DFT results

Q: What does DFT-PBEsol give for orthorhombic Al3Fe5 (space group Cmmm) (uniaxial [001] strain of +0.75%)?
A: The maximum first-shell Fe–neighbour separation r_max is 2.917 Å and the strain averaged over the two transverse directions is -0.178 %.

Task: estimate the DFT-PBEsol result for monoclinic Ni8Co4Fe (space group C2/m) (P = 2 GPa).
Answer: maximum first-shell Fe–neighbour separation r_max 2.454 Å and volume change -0.837 %